With DD-r2SCANH with spin-orbit coupling, we obtain for Rb$_{3}$Ta(O$_{2}$)$_{4}$ [I$\bar{4}$2m] an excess of the least direct gap over the band gap by DD-r2SCANH of 0.16 eV.

Calculations on Tl$_{2}$Ni$_{2}$VS$_{4}$ [C222] with PBEsol yield a theoretical band gap of 0.0 eV.